First-principles data

- CaZnOTe (P6₃mc, #186): PBEsol hole mass (harmonic mean over directions) 0.295 m_e, shear modulus (Hill average) 26.53 GPa, Young's modulus (Hill average) 68.54 GPa, elastic constant C11 107.9 GPa, elastic constant C12 47.54 GPa
- C7H5NO5 (P-1), +1.5% biaxial strain in the (001) plane, other dimensions held: r2SCAN+D3(BJ)-ATM mean electron mass 3.74 electron masses
- Ti₃NbAl₁₂ (Im-3m, #229): PBEsol energy of formation -0.35 eV per atom
- ordered In₀.₆Al₀.₄Sb₀.₄As₀.₆ (Imm2, #44): EV93 calculated band gap 0.43 eV